Simulation summary

[r2SCAN+rVV10] rhombohedral silver zinc indium fluoride (AgZnInF6) (R3, no. 146): vertical energy gap from the conduction band edge to the next band up = 4.39 eV, smallest energy separation to the next band among states near the valence band maximum = 0.01 eV, minimum eigenvalue of the hole effective-mass tensor = 6.64 m₀, splitting between the spin-up and spin-down valence band maxima = 0.00 eV, energy separation between the highest and second-highest valence bands at the VBM k-point = 0.07 eV
[r²SCAN] tetragonal Na2HgGeS4 (I-42m, no. 121): vertical energy gap from the conduction band edge to the next band up = 2.00 eV, smallest energy separation to the next band among states near the valence band maximum = 0.44 eV, minimum eigenvalue of the hole effective-mass tensor = 1.11 m₀, splitting between the spin-up and spin-down valence band maxima = 0.00 eV, energy separation between the highest and second-highest valence bands at the VBM k-point = 0.53 eV
[r²SCAN] cubic Ca3Lu2Si3O12 (Ia-3d, no. 230): vertical energy gap from the conduction band edge to the next band up = 1.05 eV, smallest energy separation to the next band among states near the valence band maximum = 0.11 eV, minimum eigenvalue of the hole effective-mass tensor = 1.80 m₀, maximum eigenvalue of the hole effective-mass tensor = 1.80 m₀, splitting between the spin-up and spin-down valence band maxima = 0.00 eV, energy separation between the highest and second-highest valence bands at the VBM k-point = 0.19 eV
[r²SCAN] cubic Ca3Al2Ge3O12 (Ia-3d, no. 230): vertical energy gap from the conduction band edge to the next band up = 1.96 eV, smallest energy separation to the next band among states near the valence band maximum = 0.00 eV, minimum eigenvalue of the hole effective-mass tensor = 7.48 m₀, maximum eigenvalue of the hole effective-mass tensor = 7.48 m₀, splitting between the spin-up and spin-down valence band maxima = 0.00 eV, energy separation between the highest and second-highest valence bands at the VBM k-point = 0.00 eV
[r²SCAN] triclinic magnesium hafnium nitride (Mg4HfN4) (P-1, no. 2): vertical energy gap from the conduction band edge to the next band up = 1.44 eV, smallest energy separation to the next band among states near the valence band maximum = 0.21 eV, minimum eigenvalue of the hole effective-mass tensor = 2.06 m₀, maximum eigenvalue of the hole effective-mass tensor = 7.95 m₀, splitting between the spin-up and spin-down valence band maxima = 0.00 eV, energy separation between the highest and second-highest valence bands at the VBM k-point = 0.32 eV
[r²SCAN] MgZn4InAlO8 (P21/c): vertical energy gap from the conduction band edge to the next band up = 1.07 eV, smallest energy separation to the next band among states near the valence band maximum = 0.00 eV, minimum eigenvalue of the hole effective-mass tensor = 1.50 m₀, splitting between the spin-up and spin-down valence band maxima = 0.00 eV, energy separation between the highest and second-highest valence bands at the VBM k-point = 0.01 eV
[r2SCAN+rVV10] HgCdAsBr (Pmma): vertical energy gap from the conduction band edge to the next band up = 0.97 eV, smallest energy separation to the next band among states near the valence band maximum = 0.00 eV, minimum eigenvalue of the hole effective-mass tensor = 0.19 m₀, maximum eigenvalue of the hole effective-mass tensor = 6.67 m₀, splitting between the spin-up and spin-down valence band maxima = 0.00 eV, energy separation between the highest and second-highest valence bands at the VBM k-point = 0.20 eV
[r²SCAN] monoclinic BaCa2MgCd5AsP5 (Cm, no. 8): vertical energy gap from the conduction band edge to the next band up = 0.31 eV, smallest energy separation to the next band among states near the valence band maximum = 0.00 eV, minimum eigenvalue of the hole effective-mass tensor = 0.38 m₀, maximum eigenvalue of the hole effective-mass tensor = 0.77 m₀, splitting between the spin-up and spin-down valence band maxima = 0.00 eV, energy separation between the highest and second-highest valence bands at the VBM k-point = 0.01 eV
[r²SCAN] cubic radium bromide (RaBr2) (Fm-3m, no. 225): vertical energy gap from the conduction band edge to the next band up = 1.23 eV, smallest energy separation to the next band among states near the valence band maximum = 0.10 eV, minimum eigenvalue of the hole effective-mass tensor = 1.29 m₀, maximum eigenvalue of the hole effective-mass tensor = 1.29 m₀, splitting between the spin-up and spin-down valence band maxima = 0.00 eV, energy separation between the highest and second-highest valence bands at the VBM k-point = 0.27 eV
[r²SCAN] cubic ordered Mg0.125Zn0.875Se (F-43m, no. 216): vertical energy gap from the conduction band edge to the next band up = 1.14 eV, smallest energy separation to the next band among states near the valence band maximum = 0.00 eV, minimum eigenvalue of the hole effective-mass tensor = 0.71 m₀, maximum eigenvalue of the hole effective-mass tensor = 0.71 m₀, splitting between the spin-up and spin-down valence band maxima = 0.00 eV, energy separation between the highest and second-highest valence bands at the VBM k-point = 0.00 eV
[r²SCAN] orthorhombic Ca2OBr2 (Pnma, no. 62): vertical energy gap from the conduction band edge to the next band up = 0.13 eV, smallest energy separation to the next band among states near the valence band maximum = 0.00 eV, minimum eigenvalue of the hole effective-mass tensor = 3.18 m₀, maximum eigenvalue of the hole effective-mass tensor = 11.1 m₀, splitting between the spin-up and spin-down valence band maxima = 0.00 eV, energy separation between the highest and second-highest valence bands at the VBM k-point = 0.11 eV
[r²SCAN] cubic GeTe3O8 (Ia-3, no. 206): vertical energy gap from the conduction band edge to the next band up = 0.19 eV, smallest energy separation to the next band among states near the valence band maximum = 0.00 eV, minimum eigenvalue of the hole effective-mass tensor = 6.60 m₀, maximum eigenvalue of the hole effective-mass tensor = 6.60 m₀, splitting between the spin-up and spin-down valence band maxima = 0.00 eV, energy separation between the highest and second-highest valence bands at the VBM k-point = 0.05 eV